Calculated properties

compound & symmetry & system & functional & remark & result \\
\hline
CuInSiS$_{4}$ & I$\bar{4}$, no. 82 & point defect $\mathrm{V_{In}}$ & r²SCAN with HSE06 band edges & further charges may be stable & ZPL of the conduction-band-to-defect transition (initial charge state -2) 1.17 eV; lattice relaxation energy for electron capture by the -2 charge state 0.21 eV; ⟨ħω⟩ (e⁻ capture, initial q = -2) 52 meV; lower limit on the Huang–Rhys factor for electron capture by a center of charge -2 4.1; classical NMP barrier (e⁻ capture, initial charge state -2) 1.08 eV; emission peak energy for radiative electron capture in charge state -2 0.96 eV \\
Ba$_{2}$MgH$_{6}$ (01$\bar{1}$1) surface & P$\bar{3}$m1, no. 164 & top layer 2 H, then H, from the bulk band edges & hybrid DFT (HSE06) & - & electron affinity χ 1.49 eV \\
rock-salt SrS (110) surface & - & top layer half a plane of SrS, then SrS & r²SCAN+rVV10 & - & outward displacement of the outermost Sr atoms relative to the slab centre -0.19 angstrom; outward displacement of the outermost S atoms relative to the slab centre -0.08 angstrom \\
olivine Mn$_{2}$GeS$_{4}$ (010) surface & - & top layer half a plane of Mn, then S & DFT (r2SCAN) & - & filled surface-state level above E$_{v}$ 0.17 eV; surface LUMO depth below the bulk conduction band minimum 0.26 eV; directionally averaged tensile surface stress -0.2 N/m \\
spinel CoFe$_{2}$O$_{4}$ & - & neutral point defect $\mathrm{V_{Co}}$, cobalt chemical potential at its upper limit & r²SCAN+U & - & net moment change 1 Bohr magnetons \\
InHf$_{3}$N$_{2}$ & P6$_{3}$/mmc, no. 194 & - & DFT (r2SCAN) & - & distance between the nearest hafnium and nitrogen atoms 2.25 angstrom; distance between the nearest indium and hafnium atoms 3.07 angstrom \\
beta-Si3N4 & P63/m & Mg on Si's site next to Ti on Si's site & hybrid DFT (HSE06) & the host may rearrange around Mg_Si–Ti_Si(+1); shallow levels aren't counted & most positive stable charge state 1 e \\
CeCr$_{4}$Al$_{8}$ (110) surface & I4/mmm, no. 139 & top layer half a plane of Cr, then 2 Al & DFT (r2SCAN) & - & surface formation energy 1.74 J/m2 \\